Calculations on V4NiRh4 (I4/mmm) with r²SCAN yield a shear modulus G of 75.1 GPa, a modulus of elasticity of 202 GPa, a transverse contraction ratio of 0.35, a ρ_calc of 9.44 g/cm3, a hydrostatic bulk modulus of 215 GPa and an elastic anisotropy index Aᵁ of 1.0.

With r²SCAN, we obtain for Al₂MoO₁₀Se₂ (Pnma, #62) a magnitude of e²qQ/h at the Mo site of 5.21 MHz and a max. NQR freq. (Mo) of 1.45 MHz.

With r²SCAN+rVV10, we obtain for intermetallic CaPdBi₂ (Cmcm, #63) an unscreened intraband plasma energy of 4.29 eV, a minimum unscreened plasma energy over polarizations of 3.14 eV, a first (lowest) plasmon energy of 12.09 eV, a plasmonic quality factor −ε1/ε2 at 633 nm of 0.10, a solar absorptance of an opaque sample of 42 % and a fraction of daylight transmitted by a 10-nm-thick film of 29 %.

With r²SCAN, we obtain for W₂RuB₂ (tungsten ruthenium boride) (Immm, #71) a reflectance (λ = 450 nm) of 57 %, a reflectance (λ = 550 nm) of 60 %, a reflectance (λ = 633 nm) of 61 % and a reflectance (λ = 650 nm) of 61 %.

With HSE, we obtain for NiCo₅Te₈ (nickel cobalt telluride) (F4̄3m, #216) a calculated bandgap energy of 0.00 eV.

Calculations on intermetallic Ca₂Mg₁₇ (R3̄m, #166) with r²SCAN yield a V/N of 25.0 Å3/atom.

With r²SCAN+U, we obtain for FrFeMo₂O₈ (francium iron molybdenum oxide) (P3̄, #147) a Weiss constant θ of -14 K.

With r²SCAN+rVV10 shifted to the HSE06 gap, we obtain for Sr3SnAt2 (Immm) a calculated absorption edge offset above Eg of 0.16 eV, a direct absorption onset at α = 10 μm⁻¹ of 1.34 eV, a direct optical absorption coefficient α at λ = 589 nm of 35 per μm and a theoretical maximum power conversion efficiency of a 0.5 μm thick solar cell from direct absorption of 6.2 %.